Janus SnSSe in P3m1, trigonal, S-site Cl (Cl_S), site fraction 1/9 / DFT (LDA) (remark: doubtful: it includes the strain energy of another functional's geometry) / substitution energy: -0.58 eV
Mg4AlSb in R-3m, rhombohedral, Mg-site Li (Li_Mg) (10-fold site), site fraction 1/16 / DFT-r2SCAN (remark: doubtful: it includes the strain energy of another functional's geometry) / substitution energy: -0.23 eV
RbSn2AsBr2 in P-6m2, Cl substituting for Br, 1 in 8 / PET-OMat-S (machine-learned potential) / substitution energy: -0.43 eV
FeCoNi2B4 in Pm, monoclinic, Fe-site Mn (Mn_Fe), site fraction 1/4 / DFT (LDA) / substitution energy: 0.10 eV